Computed values

When BGd3O9W (P6_3, no. 173) is calculated with HSE06 hybrid DFT, the computed band gap is 4.82 eV.
When CaMgP2Sr (Cmc2_1, no. 36) is calculated with HSE06 hybrid DFT, the computed least direct gap is 2.09 eV.
When NTaTi (Pmn2_1, no. 31) (slab: large) is calculated with RPBE (remark: −0.95 eV on another face), the adsorption energy of H by RPBE is -1.21 eV.
When Cu2Al2TeS3 (C2) is calculated with r²SCAN+rVV10, the bulk modulus is 80 GPa.
We ran HSE06 hybrid DFT on Ba3NiTa2O9 (P-3m1) and found that its computed least direct gap is 5.10 eV.
When the (001) BiSb3Te6 surface (Pmc2_1, no. 26) is calculated with r²SCAN+rVV10 (remark: from the mean of two unlike faces; the crystal distorts in a learned potential), the semilocal electron affinity is 4.18 eV and the semilocal ionisation energy is 4.81 eV.
We ran DD-r²SCANH on AlMgO4Sc (R3m, no. 160) and found that its excess of the least direct gap over the band gap by DD-r2SCANH is 0.00 eV.
When the (210) surface of Ba2HfTiO6 (Fm-3m) is calculated with r²SCAN+rVV10, the surface energy is 1.57 J/m2.
When Ag8AsIn8Te15 (C2, no. 5) is calculated with HSEsol, the computed band gap is 0.00 eV.
We ran HSE06 hybrid DFT on MoO6V3 (C2, no. 5) and found that its volume is 10.4 Å³/atom.
When the (0001) B2CCe surface (R-3m, no. 166) is calculated with r2SCAN meta-GGA, the work function is 2.49 eV.
We ran HSE06 hybrid DFT on Cs8Cu16MoSe32V7 (P1, no. 1) and found that its computed band gap is 1.05 eV.
When double perovskite DyO6RuSr2 is calculated with r2SCAN meta-GGA, the density is 6.49 g/cm³ and the energy above competing phases is -26 meV/atom.
We ran r2SCAN meta-GGA on NbTe5 (Cmcm) and found that its density is 5.86 g/cm³, its energy above competing phases is 50 meV/atom, its cohesive energy is 3.23 eV/atom and its states at Fermi level is 0.25 per eV per atom.
We ran r²SCAN+rVV10 on AuScSi (P-6m2, no. 187) and found that its bulk modulus is 129 GPa.
When a dilute B solute in Nb10C7 (C2/m) is calculated with r2SCAN meta-GGA, the heat of solution of B on C's site is -0.88 eV, the heat of solution of B on C's site at saturation is 0.54 eV and the change of volume by one atom of B on C's site is 2.1 Å³.
When LiCaSb (F-43m) is calculated with HSE06 hybrid DFT, the computed band gap is 1.25 eV.
When MgMo2O4 (Fd-3m) is calculated with r²SCANh, the largest atomic moment is 1.58 μB and the magnetisation is 0.00 T.
When thortveitite-type Cd2O7V2 is calculated with HSE06 hybrid DFT, the formation energy is -2.04 eV/atom.
When the Mg(Al) defect in Al4C2SSe (I-4, no. 82) is calculated with the study of a defect (r²SCAN, against HSE06's band edges), the defect's formation energy in mid-gap, under the growth that favours it is 2.61 eV.
When O13Pb4TeZr3 (R3m, no. 160) is calculated with r²SCAN+rVV10, the density is 7.78 g/cm³, the energy above competing phases is 4 meV/atom and the cohesive energy is 5.71 eV/atom.
We ran r2SCAN meta-GGA on As2CaZn2 (P-3m1, no. 164) and found that its bulk modulus is 65 GPa.
When the (100) O8Pb5Te surface (P2_1/c, no. 14) is calculated with r2SCAN meta-GGA (remark: on (100), next to O and Pb), the energy of H2's fragments side by side in r2SCAN is 0.07 eV.
When the (311) BRuTa surface (Pmma, no. 51) is calculated with r2SCAN meta-GGA, the work function is 4.72 eV.
When AgAlP2S6 (Fdd2, no. 43) is calculated with r²SCAN+rVV10, the volume is 21.6 Å³/atom.
When BeFe2V (Fm-3m, no. 225) is calculated with r2SCAN meta-GGA, the density is 6.98 g/cm³, the energy above competing phases is 135 meV/atom, the cohesive energy is 4.49 eV/atom and the states at Fermi level is 0.71 per eV per atom.
When UNiB4 (I4/mmm) is calculated with r2SCAN meta-GGA, the magnetic moment is 0.00 μB/atom.
We ran r2SCAN meta-GGA on the (01-15) surface of PbTiS2 (R-3m) and found that its work function is 4.47 eV.
We ran r2SCAN meta-GGA on BiIn2AsS6 (Cm) and found that its electronic permittivity by r2SCAN is 8.89.
When C15 Ir2Sc is calculated with r2SCAN meta-GGA, the density is 14.32 g/cm³, the energy above competing phases is 37 meV/atom, the cohesive energy is 6.90 eV/atom and the states at Fermi level is 0.61 per eV per atom.
When MoN2Ti (P6_3/mmc, no. 194) is calculated with r2SCAN meta-GGA, the formation energy is -1.05 eV/atom.
We ran r2SCAN meta-GGA on Ti2Co3Sn (P-3m1) and found that its energy of the cheapest swap of two unlike atoms is -0.01 eV.